OH-terminated a-MoO3 (4.1 OH/nm²) as a model for molybdenum native oxide, reaction C2H5O* → C2H4 + OH* at a full inhibitor layer of ethanol (bound by EtOH + OH* → C2H5O* + H2O; 3.4 per nm²), surface cell area 1.46 nm²; rev-vdW-DF2//r²SCAN+rVV10 (remark: r2SCAN+rVV10 missed its lab check on layers' densities and losses; from a constrained structure, not a true saddle; one patch of a glass that a learned potential made); activation barrier: 1.39 eV
otherwise H-passivated Si(001)-(2 × 1) surface, reaction Ga(C2H5)2* → GaH(C2H5)* + C2H4(g) (β-hydride elimination; the group's β H atom goes to the Ga atom that bore the alkyl) at the two atoms of one dimer (Si-Ga(C2H5)2 and Si-H), cell area 2.36 nm²; RPBE//r²SCAN+rVV10 (remark: not checked against measurements; the products lie above the transition state; the saddle covers only part of the step); activation barrier (from the start of the path): 1.39 eV; effective activation barrier E_eff (maximum height of any state above any preceding state, desorption included): 1.39 eV
model SiOCH: methylated a-SiO2, 2.8 Si-CH3 nm⁻², 1.4 OH nm⁻², reaction Ru(acac)2(CO)2 → Ru(acac)2(CO)* + CO (Ru(acac)2(CO)2 = bis(acetylacetonato)dicarbonylruthenium), surface cell area 1.45 nm²; rev-vdW-DF2//r²SCAN+rVV10 (remark: r2SCAN+rVV10 missed its lab check on barriers; one patch of a glass that a learned potential made; the slab may have a lower form); activation barrier from the adsorbed state: 1.88 eV; apparent activation energy relative to the separated reactants: 0.91 eV
clean (110) facet of Mo, reaction C2H3O* + H2O → C2H4O + OH* at a full inhibitor layer of acetic acid (bound by AcOH → C2H3O* + O* + ½ H2; 3.9 per nm²), surface cell area 1.54 nm²; RPBE//r²SCAN+rVV10 (remark: r2SCAN+rVV10 missed its lab check on layers' densities and losses); activation barrier from the adsorbed state: 1.35 eV; apparent activation energy relative to the separated reactants: 1.29 eV; E(adsorbed products) − E(separated reactants): 0.44 eV; energy of the separated products relative to the separated reactants: 0.26 eV; reaction energy from the separated reactants to the separated products, with the surface annealed: -0.34 eV; ΔE_des (gaseous product): -0.19 eV
α-Al2O3(0001) (hydroxylated, 15.3 μ-OH nm⁻²), etch step *Al + *OH + HCl(g) + H2O(g) → *Al-Cl + H2O(g) + H2O(g) (HCl turning OH into H2O, with H2O as the proton's relay), 1.37 nm² supercell; HSE06-D3(BJ)//r²SCAN+rVV10 (remark: not checked against measurements; a barrierless path may exist; a higher saddle may lie on the way; a lower path may exist; the saddle covers only a later part of the step; the saddle may be that of another motion); transition-state energy relative to the initial state of the path: 1.01 eV; E_TS relative to the separated reactants: -0.42 eV; max_(i<j) (E_j − E_i) along the reaction path, including desorption: 1.62 eV
amorphous Si3N4 with 4.3 NH2 and 4.3 NH per nm², carrying the product of N-H* + Ru(EtCp)2 → N-Ru(EtCp)* + EtCpH, reaction Ru(EtCp)* + H2 → RuH* + EtCpH, 1.16 nm² cell; rev-vdW-DF2//r²SCAN+rVV10 (remark: not checked against measurements; its edge-sharing tetrahedra may be unusually reactive; one patch of a glass that a learned potential made; the precursor's own reaction is doubtful; the slab has a lower form); activation barrier from the adsorbed state: 0.81 eV; apparent activation energy relative to the separated reactants: 0.72 eV; energy of the separated products relative to the separated reactants: 3.26 eV; reaction energy from the separated reactants to the separated products, with the surface annealed: 2.53 eV
clean InAs(110), reaction Zn (adatom) + In (top layer) → Zn (top layer) + In (adatom) (an adatom's exchange into the top layer), 1.57 nm² cell; HSE06-D3(BJ)//r²SCAN+rVV10 (remark: not checked against measurements); activation energy: 1.02 eV; reverse barrier: 1.32 eV
fluorinated wurtzite ZnO(10-10) with 11.9 F/nm², ligand transfer F* + HI → I* + HF, which hands I to a top Zn atom (originally bonded to 4 F and 1 O), 1.34 nm² supercell; rev-vdW-DF2//r²SCAN+rVV10 (remark: r2SCAN+rVV10 missed its lab check on barriers; the surface is metastable, as it has a lower form); activation energy from the adsorbed state: 0.10 eV; E_TS relative to the separated reactants: -0.18 eV; reverse reaction barrier with the products still adsorbed: 0.69 eV; max_(i<j) (E_j − E_i) along the reaction path, including desorption: 0.10 eV
clean Ge(001)-(2×1) under +1.5% biaxial strain, reaction SiH3CH3(g) → SiH2CH3* + H* (dissociative adsorption) at the two atoms of one dimer (bare Ge and bare Ge), 2.64 nm² supercell; r²SCAN+rVV10 (remark: this method missed its lab check on barriers); activation energy from the adsorbed state: 0.58 eV; TS energy vs. separated reactants: 0.06 eV; reverse barrier: 1.68 eV; overall barrier height, largest energy difference between any state and a later, higher one: 0.58 eV
amorphous InGaZnO4 with 6.9 OH per nm², reaction O-H* + In(acac)3 → O-In(acac)2* + Hacac (first ligand exchange), 1.16 nm² cell; RPBE//r²SCAN+rVV10 (remark: r2SCAN+rVV10 missed its lab check on barriers; crowded by its periodic images; one patch of a glass that a learned potential made); activation energy from the adsorbed state: 1.01 eV; TS energy vs. separated reactants: 2.15 eV; reverse activation barrier measured from the adsorbed final state: 0.04 eV
clean (111) facet of Cu, reaction C2H5S* → C2H5* + S* at a full inhibitor layer of ethanethiol (bound by EtSH → C2H5S* + ½ H2; 6.1 per nm²), surface cell area 1.48 nm²; optB88-vdW//r²SCAN+rVV10 (remark: r2SCAN+rVV10 missed its lab check on layers' densities and losses; a higher saddle may lie on the way; a surface atom is also pulled from its site); activation barrier: 1.04 eV
AlN(0001) surface terminated by NH2 on three quarters of the top Al and by NH3 on the remaining quarter, reaction N-H* + Ru(cymene)(chd) → N-Ru(cymene)(chd·H)* (Ru(cymene)(chd) = (1,3-cyclohexadiene)(p-cymene)ruthenium), surface cell area 1.00 nm²; optB88-vdW//r²SCAN+rVV10 (remark: r2SCAN+rVV10 missed its lab check on barriers; a higher saddle may lie on the way; a lower path may exist; crowded by its periodic images; the polar slab has an unscreened field); activation barrier from the adsorbed state: 2.22 eV; apparent activation energy relative to the separated reactants: 1.09 eV